DFT results

Ba2Cu2HfSe5 (C2/m), (31-1) face, terminated by Cu over Ba
functional: r²SCAN+rVV10
calculated E_gap at the surface: 0.21 eV